{"formula": "ErGeH", "sg": "Cmcm", "xc": "r2SCAN+rVV10", "remark": "4f moments left out", "magnetic moment per atom [μB/atom]": 0.0}